| compound | space group | functional | energy difference E(Fd3̄m) − E(this phase) [eV atom⁻¹] | energy difference E(Cmcm) − E(this phase) [eV atom⁻¹] |
|---|---|---|---|---|
| AlH3 | R-3c | rev-vdW-DF2 | 0.024 | 0.012 |